First-principles data

CoCuSn2 in P-3m1, -1.5% (11-20) biaxial strain
functional: PBEsol
volume per atom: 17.0 Å³ per atom